Simulation summary

NaLi2BP2O8 (P-1)
functional: DFT-r2SCAN
elastic constant (C11): 124 GPa
elastic constant (C12): 45.6 GPa
elastic constant (C13): 46.7 GPa
elastic constant (C22): 109 GPa
elastic constant (C23): 36.8 GPa
elastic constant (C33): 141 GPa

orthorhombic barium vanadium trisulfide (Cmc2_1)
functional: DFT-r2SCAN
remark: elastically unstable
elastic constant (C11): 78.6 GPa
elastic constant (C12): 25.0 GPa
elastic constant (C13): 7.4 GPa
elastic constant (C22): 44.2 GPa
elastic constant (C23): 7.5 GPa
elastic constant (C33): 80.1 GPa

FeCl2 (iron dichloride) (C2/m)
functional: r2SCAN+U+rVV10
elastic constant (C44): 5.8 GPa
elastic constant (C55): 6.9 GPa
elastic constant (C66): 3.9 GPa
elastic constant (C15): -2.1 GPa
elastic constant (C25): 1.8 GPa
elastic constant (C35): -0.1 GPa

Ag2SO4F (C2)
functional: r2SCAN+rVV10
elastic constant (C44): 17.0 GPa
elastic constant (C55): 42.7 GPa
elastic constant (C66): 19.3 GPa
elastic constant (C15): -35.1 GPa
elastic constant (C25): -6.4 GPa
elastic constant (C35): -21.2 GPa

ZrTa5C6 (C2/m)
functional: DFT-r2SCAN
elastic constant (C46): 44.2 GPa

RhNi6Cr2 (Fmmm)
functional: DFT-r2SCAN
elastic constant (C44): 149 GPa
elastic constant (C55): 152 GPa
elastic constant (C66): 127 GPa

SnIn5Sr5 (P-6m2)
functional: DFT-r2SCAN
elastic constant (C11): 54.9 GPa
elastic constant (C12): 23.6 GPa
elastic constant (C13): 22.3 GPa
elastic constant (C33): 62.3 GPa
elastic constant (C44): 15.6 GPa

RhCo3La8 (Cm)
functional: DFT-r2SCAN
elastic constant (C46): 0.3 GPa

TiCoIrPt (Pmmm)
functional: DFT-r2SCAN
elastic constant (C11): 381 GPa
elastic constant (C12): 184 GPa
elastic constant (C13): 181 GPa
elastic constant (C22): 335 GPa
elastic constant (C23): 181 GPa
elastic constant (C33): 371 GPa

Ga4Mg7Sr3 (C2/m)
functional: DFT-r2SCAN
elastic constant (C44): 38.8 GPa
elastic constant (C55): 14.9 GPa
elastic constant (C66): 32.8 GPa
elastic constant (C15): -4.7 GPa
elastic constant (C25): -1.6 GPa
elastic constant (C35): 7.4 GPa

Ta3NaO8 (Ibam)
functional: DFT-r2SCAN
elastic constant (C44): 44.0 GPa
elastic constant (C55): 81.5 GPa
elastic constant (C66): 153 GPa

TbCl2F (C2/c)
functional: DFT-r2SCAN
elastic constant (C11): 110 GPa
elastic constant (C12): 47.0 GPa
elastic constant (C13): 58.0 GPa
elastic constant (C22): 76.3 GPa
elastic constant (C23): 46.5 GPa
elastic constant (C33): 116 GPa